We ran r²SCAN+rVV10 on a surface Rh atom (bonded to 9 Rh, and to S of the adsorbate; level with the adsorbate-free surface's top heavy atom) beside reacted SF6 (split into F3S (on Rh) and 3 × F (on Rh)) on clean (111) surface of rhodium (areal coverage of 1.01 per square nanometer) (remark: other products may be lower) and found that its Rh-Rh bond length (min) is 2.67 Å, its largest bond length d(Rh–Rh) is 2.71 Å and its rhodium–sulfur bond distance to the adsorbate is 2.55 Å.